DFT results

YHfPd6 (#194) by r2SCAN meta-GGA → modulus of rigidity 73 GPa, tensile modulus 191 GPa
Pd2IrSiTe2 (#62) by r2SCAN meta-GGA → modulus of rigidity 44 GPa, tensile modulus 118 GPa
Ni4AuGa3 (#65) by r2SCAN meta-GGA → modulus of rigidity 51 GPa, tensile modulus 140 GPa
carborundum (#220) by r2SCAN meta-GGA → modulus of rigidity 165 GPa, tensile modulus 396 GPa [experiment: SiC (phase not stated): shear modulus 192 GPa; SiC (α, P63mc): Young's modulus 490 GPa (single crystal, whisker, tensile modulus along whisker axis)]
Mg8V15O29(BO3) (#1) by r²SCAN+U → modulus of rigidity 66 GPa, tensile modulus 175 GPa
Ba2Ta2O7 (#227) by r2SCAN meta-GGA → modulus of rigidity 94 GPa, tensile modulus 238 GPa
Rb3Ba10Cu2Nb15O50 (#10) by r2SCAN meta-GGA → modulus of rigidity 46 GPa, tensile modulus 116 GPa
W5TcAs12 (#1) by r2SCAN meta-GGA → modulus of rigidity 91 GPa, tensile modulus 229 GPa
magnesium hydroxide bromide (#156) by r2SCAN meta-GGA → modulus of rigidity 20 GPa, tensile modulus 52 GPa
KLiSc2Te4 (#63) by r²SCAN+rVV10 → modulus of rigidity 21 GPa, tensile modulus 53 GPa
Li4CdZnIn4Se4S6 (#11) by r2SCAN meta-GGA → modulus of rigidity 16 GPa, tensile modulus 41 GPa
Hf7B10N2 (#187) by DFT (PBEsol) → modulus of rigidity 226 GPa, tensile modulus 528 GPa
LaZr2N3 (P-3m1) by r2SCAN meta-GGA → modulus of rigidity 138 GPa, tensile modulus 337 GPa
AgInAl2As2S2 (P-4m2) by r²SCAN+rVV10 → modulus of rigidity 25 GPa, tensile modulus 67 GPa
Sc4TcPt11 (#139) by r2SCAN meta-GGA → modulus of rigidity 99 GPa, tensile modulus 256 GPa
ZrSnGe (#63) by r2SCAN meta-GGA → modulus of rigidity 59 GPa, tensile modulus 149 GPa
NiAu3 (#123) by r2SCAN meta-GGA → modulus of rigidity 33 GPa, tensile modulus 93 GPa
Nb2Sb3S4 (P-1) by r²SCAN+D4 → modulus of rigidity 20 GPa, tensile modulus 51 GPa
Nd14O20Se (P-3) by r²SCAN+U → modulus of rigidity 45 GPa, tensile modulus 121 GPa
Ru3Ge4As3 (#229) by r²SCAN+rVV10 → modulus of rigidity 109 GPa, tensile modulus 268 GPa
CsPt8Si8 (#83) by r2SCAN meta-GGA → modulus of rigidity 57 GPa, tensile modulus 150 GPa
Zr5CTe3 (#62) by DFT (PBEsol) → modulus of rigidity 33 GPa, tensile modulus 82 GPa
KSc4Zr4Nb2C9F2 (#166) by r2SCAN meta-GGA → modulus of rigidity 102 GPa, tensile modulus 254 GPa
Co8Rh (#139) by r2SCAN meta-GGA → modulus of rigidity 103 GPa, tensile modulus 265 GPa